Calculated properties

- Si(001)-2×1 surface without adsorbates, band of the Ge-Si stretch of SiH bonded to two Cl and Ge (mixed with the motion of the slab's own bonds; one mode per cell) at the reacting site after the step SiH2Cl2(g) → SiHCl2* + H* (at the two atoms of one dimer (bare Si and bare Ge)), A_cell = 2.4 nm²: GGA-PBEsol (remark: the product may have lower forms) mean length of the stretching bonds 2.367 Å
- cobalt film strained to the in-plane lattice constant of bare cubic TaN(100): RPBE (remark: the same calculation in r2SCAN+rVV10 missed its lab check on wetting; includes a change of the substrate itself; a soft, vacancy-free slab, unlike the real crystal; the slab's layers can slide, which moves energies by 0.2 eV) energy per atom to add monolayer 3 from the unstrained bulk metal 0.05 eV
- Ti-for-W substitution at the (211) twin boundary in C11b WSi₂, solute concentration at the boundary of 1 atom/0.85 nm²: RPBE (remark: not checked against measurements) segregation energy from a substitutional site in bulk WSi2 (negative if bound) (most stable site) -0.36 eV
- NaCl (space group Fm-3m), cleavage along the (111) plane: r2SCAN meta-GGA (remark: this method missed its lab check; may depend on the slab's thickness; leaves out plastic flow and lattice trapping) Griffith mode-I fracture toughness (lowest over the crack front's directions) 0.203 MPa m^0.5, Griffith mode-I fracture toughness (highest over the crack front's directions) 0.204 MPa m^0.5
- OH-terminated amorphous SiO₂ (4.1 OH nm⁻²), reaction Ru(C6H6)(chd) → Ru(C6H6)* + chd (Ru(C6H6)(chd) = (benzene)(1,3-cyclohexadiene)ruthenium) at a full inhibitor layer of acetic acid (bound by AcOH + OH* → C2H3O2* + H2O; 3.4 per nm²), less one molecule per cell,, supercell area 1.45 nm², p_gas = 10 Pa: transition-state theory on r2SCAN+rVV10 (remark: not checked against measurements; from a constrained structure, not a true saddle; one patch of a glass that a learned potential made; the constraint may raise the top; the slab has a lower form; the true top may be higher; with estimated vibrations) log10 of the prefactor of the reaction from the adsorbed state in s⁻¹ (250 °C) 12.8, log10 of the rate constant of the reaction from the adsorbed state in s⁻¹ (250 °C) -16.2
- gaseous AlCl2(AsH3)⁻, singlet, in loosely held pieces, anion of: (arsine)dichloroaluminium: ωB97X-D3(BJ) zero-point energy 0.700 eV, lowest harmonic wavenumber 38 cm-1, highest harmonic wavenumber 2314 cm-1
- ZrO₂:Sn (6.25 cat%) in the monoclinic P21/c phase, zero stress, one Zr₃₀Sn₂O₆₄ special quasirandom structure (SQS): r2SCAN+rVV10 density 5.922 g/cm³, effective polar phonon frequency 348 cm-1
- β-Si₃N₄ (space group P6₃/m), substitutional Sc on the Si site (ScSi): r2SCAN with HSE06 band edges + a polaron self-interaction correction (remark: such peaks were too low in GaN; this method missed its lab check on levels) emission peak if radiative (electron capture at charge 0) 4.07 eV
- gas-phase dissociative electron attachment e⁻ + InH3(NCMe) → InH2(NCMe)⁻ (as loosely held pieces) + H, NCMe: acetonitrile: B2GP-PLYP-D3(BJ)//ωB97X-D3(BJ) (remark: not checked against measurements) thermochemical threshold energy at 0 K 1.69 eV
- PbZrO3 (space group Pbam), Sn on Pb's site, on the 4g site with 4 O neighbours at a mean 2.50 Å: HSE06 hybrid DFT (remark: a charge may not be stable; the carriers may be the host's own) lowest stable charge -2 e
- isolated neutral Kr–W atom pair, lowest-energy electronic state found: scalar-relativistic r2SCAN energy of the next electron configuration found above the lowest (1 Å apart) 0.02 eV, energy of the next electron configuration found above the lowest (1.1 Å apart) 0.70 eV, energy of the next electron configuration found above the lowest (1.2 Å apart) 0.83 eV, energy of the next electron configuration found above the lowest (1.3 Å apart) 0.05 eV, energy of the next electron configuration found above the lowest (1.4 Å apart) 0.12 eV, energy of the next electron configuration found above the lowest (1.5 Å apart) 0.62 eV
- beta-Ga₂O₃, Ga-site vacancy (VGa), Ga site with 4 O ligands, mean bond length 1.84 Å, net spin moment 2 μB when the charge is +1 and 1 μB when it is 0: HSE06 hybrid DFT (remark: the same atoms are lower as another defect; one charge is never the lowest (negative U); the host also self-traps holes; such barriers missed their lab check, and real ones can be far lower) Marcus capture barrier (hole capture at charge 0) 0.02 eV
- bare, unpassivated (0001) surface of the α polymorph of Al₂O₃, Br atom (bonded to Al of the surface) of reacted HBr (split into Br (on Al) and H (on O)), adsorption density 0.73 nm⁻²: HSE06 ΔSCF on r2SCAN+rVV10 geometries (remark: not checked against measurements; other products may be lower) core-level Br 3d5/2 binding-energy shift (relative to Br bonded to H in gaseous HBr) -3.45 eV
- surface reaction Ta(NH)Br₄* → TaBr₄* + NH* on the N termination of ε-phase TaN(10-11): rev-vdW-DF2 (remark: the barrier may be too low, as DFT didn't follow the whole path) Ta-N distance in the transition state (breaking bond) 3.06 Å, magnitude of the transition state's imaginary frequency (rigid slab) 4 cm-1, net Bader charge on the adsorbate in the transition state -1.21 e, zero-point correction to the forward barrier 0.00 eV
- gas-phase dissociative ionization e⁻ + RhMeCl → RhCl⁺ + CH3 + 2 e⁻: PBE0-D3(BJ)//ωB97X-D3(BJ) (remark: not checked against measurements) thermochemical threshold energy at 0 K 11.03 eV
- wurtzite-type GaN with lithium substituted on 4.17% and niobium on 4.17% of the cation sites, zero stress, one Ga₄₄Li₂Nb₂N₄₈ special quasirandom structure (SQS): HSE06 hybrid DFT (remark: not checked against measurements) static permittivity perpendicular to c (at fixed strain) 9.92, static permittivity along c (at fixed strain) 11.40